DFT (r2SCAN) gives HfZr3SiC2 (Cmcm) an average volume per atom of 16.0 Å^3/atom.

DFT (PBEsol) gives InCuSnS3 (Ama2) an E_onset (α = 10 μm⁻¹) of 1.379 eV, a reflectance (589 nm) of 43.25 %, a refractive index n (λ = 589 nm) of 4.170, a k at 589 nm of 1.631, a refractive index n (λ = 193 nm) of 1.622 and a k at 193 nm of 2.234.

rVV10+SOC gives the Pt2Au (0001) surface (P-3m1) (slab thickness = 13.9 Å) an electronic density of states near the Fermi level (within about 0.2 eV) of 1.101 states/eV per atom.

r2SCAN+D3(BJ) gives TiPSe4 (P2/m) an average volume per atom of 21.9 Å^3/atom.

r2SCAN+SOC gives the (110) surface of BaCu4P2 (C2/m) (7.6 Å film) a vacuum work function of 4.46 eV.

PBEsol+DMFT gives Ta2Co3Al3 (P-4m2) a largest paramagnetic-state d-shell local moment at long times of 0.489 μ_B and a highest instantaneous on-site magnetic moment of the d electrons of 1.514 μ_B.

DFT (PBEsol) gives Pt2Ag3 (P2/m) an electronic density of states near the Fermi level (within about 0.4 eV) of 0.498 states/eV per atom.

LDA+U gives a Fe atom occupying an Al lattice site in WAlO4 (C2/m) (1/8 substitution) a total magnetization of the cell of 4.998 μ_B and a largest single-site spin moment (m_max) of 4.064 μ_B.

hybrid DFT (HSE06) predicts that a neutral missing Cu atom (next to 3 Bi, 2 Cu and 3 Sn) in Au2Cu4Sn5Bi (P3m1) (supercell size: 36 atoms) has an electronic density of states near the Fermi level (within about 0.4 eV) of 0.307 states/eV per atom.

hybrid DFT (HSE06) gives the (010) surface of AgInSe2 (Pna21) (17.1 Å film) a surface formation energy of 0.28 J/m².

PBE0 predicts that a Cu atom occupying an Al lattice site (next to 3 C) in Al6C3N2 (R-3m) (4.17% Cu doping) has a calculated energy separation between the highest filled and lowest empty states of 0.000 eV.

BEEF-vdW gives the RuZn2Si (10-10) surface (P63/mmc) (slab thickness = 3.4 Å) (remark: doubtful) an electronic density of states near the Fermi level (within about 0.2 eV) of 0.424 states/eV per atom.

HISS predicts that a neutral Y vacancy (site 1 of 2) in Y8Sn5Bi (I-4) (28-atom cell) has an electronic density of states near the Fermi level (within about 0.4 eV) of 0.217 states/eV per atom.

r2SCAN+rVV10 gives a neutral N interstitial defect in La2Ir4ZnGe3 (P-4m2) (30-atom supercell, referenced to the pure elements) a defect formation energy of 0.76 eV.

DFT (PBEsol) gives the Fe2Co (11-20) surface (P-6m2) (slab thickness = 3.6 Å) (remark: doubtful: the cells may differ in a second way, such as a distortion that only some of them made, so their differences needn't come from the stated change) a vacuum work function of 4.11 eV.

hybrid DFT (HSE06) predicts that a Te atom occupying a S lattice site (site 1 of 2) in SnS (P4/m) (1/16 substitution) has a calculated largest gap near EF of 0.891 eV and a calculated energy separation between the highest filled and lowest empty states of 0.891 eV. Experimentally, undoped SnS (Pnma) has a band gap of 1.09 eV.

DFT (r2SCAN) predicts that Zn7S2Te5 (R3m) has a unit-cell parameter a of 4.189 Å and a c lattice constant of 71.66 Å.

DFT (r2SCAN) gives an I atom occupying a Se lattice site in Pb3S2Se (C2/c) (1/6 substitution) (remark: doubtful) an energy of substitution of 0.51 eV.

DFT-LDA predicts that the LiSnAs (10-11) surface (R-3m) (slab thickness = 7.2 Å) has an E_vac − E_VBM of 3.68 eV.

optB88-vdW gives a sheet of CaSn2S5 (Pmmn) (3 layers) an electron affinity (EA) of 5.34 eV.

GAM predicts that the ScNiAl2 (001) surface (Cmcm) (slab thickness = 16.6 Å) has an electronic density of states near the Fermi level (within about 0.2 eV) of 0.623 states/eV per atom.

DFT (r2SCAN) predicts that a neutral Pd-on-Pt antisite in MgZrPtPd (F-43m) (32-atom supercell, referenced to the pure elements) has a defect formation energy of 0.77 eV.

hybrid DFT (HSE06) gives the Fr2SnI4 (100) surface (I4/mmm) (slab thickness = 15.3 Å) a surface formation energy of 0.05 J/m².

r2SCAN+SOC gives HfTa2AlC2 (P63/mmc) an electronic density of states near the Fermi level (within about 0.4 eV) of 0.264 states/eV per atom.